Calculated properties

a-In–Ga–Zn–O with cation ratio In:Ga:Zn = 2:3:1, H atom (neighbours Ga at 1.63 Å (which has 3 O), In at 1.96 Å (4 O); nearest O at 2.59 and 2.60 Å) at interstitial H (charge -1; as H on metal; nearest metals Ga at 1.6 Å, In at 2.0 Å, Zn at 3.0 Å, Ga at 3.1 Å and In at 3.5 Å) / r2SCAN (remark: such values missed their lab check, which had only other elements; a learned potential made the glass; usually not the lowest form at this charge; includes a lasting rearrangement of the glass) / ²H NMR quadrupolar coupling parameter C_Q: 0.070 MHz / quadrupolar asymmetry: 0.32
aqueous Si–O hydrolysis (cluster: SiF3-OSiH3, model for: SiO2, reagent: H2O, assisting species: H3PO4), 3 extra explicit H2O, [etchant] = 1 M, associative pathway / ωB97M-V/SMD//B3LYP-D4 (remark: this method missed its lab check) / electronic energy of the exit-channel complex relative to the separated-reactant asymptote: -32.5 kJ/mol
bare tetragonal SrTiO3(001), SrO-ended, ordered monolayer of the amine C4H11N (R-NH2 → RNH2*, R = butyl) / optB88-vdW on rev-vdW-DF2 geometries (remark: this kind of calculation missed its lab check) / optimal packing density in terms of energy per molecule, comparing 3.3 and 4.95: 3.30 molecules/nm²
PtCoO2 (platinum cobaltate) (space group R-3m, #166), delafossite structure, in shear on (0001) along [01-10], other stresses relaxed / r2SCAN / Pt-O bond length (most elongated bond of this type) under a shear strain of 17.5%: 2.022 Å / Pt-O bond length (most elongated bond of this type) under a shear strain of 21%: 2.034 Å / Pt-O bond length (most elongated bond of this type) under a shear strain of 24.5%: 2.049 Å / Pt-O bond length (most elongated bond of this type) under a shear strain of 28%: 2.069 Å / Pt-O bond length (most elongated bond of this type) under a shear strain of 31.5%: 2.096 Å / Pt-O bond length (most elongated bond of this type) under a shear strain of 35%: 2.132 Å
gas-phase dissociative ionization e⁻ + TeMePh → TePh⁺ + CH3 + 2 e⁻ / r2SCAN-D4//ωB97X-D3(BJ) (remark: not checked against measurements) / thermochemical reaction threshold ΔE(0 K): 9.79 eV
reaction Ir(MeCp)(cod)* + O* → Ir(MeCp)* + cyclo[CH(O)CH2CH2CHCHCH2CH2CH]* on Ir(100), cod: 1,5-cyclooctadiene / rev-vdW-DF2 (remark: this method puts whole depositions too far uphill) / reaction energy with each species adsorbed separately: -2.99 eV
wurtzite zinc(II) oxide, Fe at an interstitial site (Fe_i), charge state +2, 4 unpaired electrons, free-carrier scattering neglected, defect concentration 1 × 10²⁰ cm⁻³ / r2SCAN + T-matrix and Boltzmann transport (remark: this method missed its lab check on dopants that give free carriers; the defect's scattering is probably a little low; leaves out scattering by the defect's spin or reorientation) / mean phonon-defect scattering rate τ⁻¹ at a frequency of 1.5 THz: 27 ns⁻¹ / mean phonon-defect scattering rate τ⁻¹ at a frequency of 2 THz: 51 ns⁻¹ / mean phonon-defect scattering rate τ⁻¹ at a frequency of 3 THz: 95 ns⁻¹ / mean phonon-defect scattering rate τ⁻¹ at a frequency of 4 THz: 100 ns⁻¹
amorphous gallium-zinc oxide (1:2 Ga:Zn), O atom (bonded to 4 Zn; 3.01 Å from the defect) at an O vacancy with one H 3.9 Å away (charge -1; as H on metal; the missing O was bonded to 4 Zn; the metals nearest to the vacant site are Zn at 1.6 Å, Zn at 1.8 Å, Zn at 1.9 Å, Zn at 2.1 Å and Zn at 2.9 Å) / LAK on r2SCAN geometries (remark: such values missed their lab check; a learned potential made the glass; it may ionize in a larger cell; metals trap two of the electrons, and in HSE06 such forms are almost never as stable as charge +1) / ¹⁷O quadrupolar coupling constant C_Q: -2.44 MHz